DFT results

NiRuSc2 in #123 was studied in r²SCAN, where its lattice constant a equals 3.200 Å, its lattice constant c equals 6.232 Å, its density equals 6.496 g/cm³ and its mean distance to the nearest neighbour equals 2.744 Å.
Within r²SCAN, Br3ClCsCu2Tl in #1 (+2.4% equibiaxial strain in (001)) is found to have a lattice constant a of 6.912 Å, a lattice constant b of 7.218 Å, a density of 4.416 g/cm³, a mean distance to the nearest neighbour of 2.481 Å, a shortest distance from Cl to its first shell of neighbours of 2.124 Å and a longest distance from Cl to its first shell of neighbours of 2.124 Å.